Computed values

## wurtzite CoO(0001) with 5.7 bridging OH per nm² (a model of cobalt's native oxide) versus methylated amorphous SiO2 (a model of SiOCH), with 2.8 Si-CH3 and 1.4 OH per nm², initial uptake of bis(ethylcyclopentadienyl)ruthenium after the inhibitor butanethiol (100 Pa; a layer with a one-molecule gap in each cell wherever it stays), p_precursor = 10 Pa
transition-state theory on rev-vdW-DF2//r2SCAN+rVV10 (no better than guessing on published processes) results
remark: this method missed its lab check on sticking probabilities; first steps on ideal surfaces, not a film's selectivity; one patch of a glass that a learned potential made; the slab may have a lower form; this approach missed its lab check on selectivity; this method nearly closes the oxide's gap; uptake on SiOCH may be too high; uptake on oxidised Co may be too low
log10 of the uptake rate on oxidised Co over that on SiOCH at 250 °C: -14.1
log10 of the uptake rate on oxidised Co over that on SiOCH at 350 °C: -12.6